BaZnPF (P4/nmm) by DFT (r2SCAN) → net moment 0.0 μB/atom
tetragonal TiMnO₄ (I4₁md) by DFT (r2SCAN) → computed least direct gap 1.32 eV